DFT results

formula  symmetry  case  functional  remark  result
Hf5Ir3B  P63/mcm  -  DFT-PBEsol  -  bulk modulus 189 GPa
CuGeP14  P-1  -  DFT-r2SCAN  -  cell volume per atom 22.6 Å³/atom
V5S9  Cm  -  DFT-r2SCAN  -  enthalpy of formation -1.08 eV atom⁻¹
Ni2Cd3Ge  Fd-3m  -  r2SCAN+rVV10  -  ρ 9.45 g/cm^3; energy above the lowest-energy combination of other phases 1 meV atom⁻¹; E_coh 3.12 eV atom⁻¹; total DOS at the Fermi energy 0.37 per eV per atom
AgCdZnTe3  C2/m  (010) surface  r2SCAN+rVV10  -  specific surface energy 0.36 J/m²
Cs4Co2VReN7  P-1  -  DFT-r2SCAN  -  cell volume per atom 20.3 Å³/atom
CdAl4P4Se  R3m  neutral V_Se center  DFT-r2SCAN  -  change in total cell magnetization due to one vacancy 0.00 μ_B
Rb4CdW2O6F6  R-3m  -  DFT-HSE06  -  theoretical energy band gap 4.78 eV
RbY5Te14  P21/m  -  r2SCAN+rVV10, with faces that a learned potential relaxed and DFT didn't  -  formation energy of a 5 nm nanoparticle from MLIP-relaxed slabs (no DFT relaxation) -1.068 eV atom⁻¹
Tl8Al4Si2Te3Se11  P1  -  r2SCAN+rVV10  -  shear modulus μ 12 GPa; E-modulus 32 GPa
K2Ba3Hf2O5ClF5  P4mm  -  r2SCAN+rVV10  -  enthalpy of formation -3.65 eV atom⁻¹
Pb4TiIr3O14  R-3m  -  DFT-r2SCAN  -  ρ 10.18 g/cm^3; energy above the lowest-energy combination of other phases 34 meV atom⁻¹; E_coh 4.88 eV atom⁻¹; total DOS at the Fermi energy 0.19 per eV per atom
Fe12Al4C3  Im-3m  -  DFT-r2SCAN  the magnetic order is undecided  magnetic moment 0.07 μ_B/atom
AgHf8C4S8  P-3m1  -  DFT-r2SCAN  -  magnetic moment 0.00 μ_B/atom
AgHgRu2O7  Imma  neutral O vacancy  DFT-r2SCAN  -  change in total cell magnetization due to one vacancy 0.00 μ_B
Zr2Sb2O7  C2/c  -  DFT-HSE06  -  theoretical smallest valence-to-conduction band separation at the same k-point 3.07 eV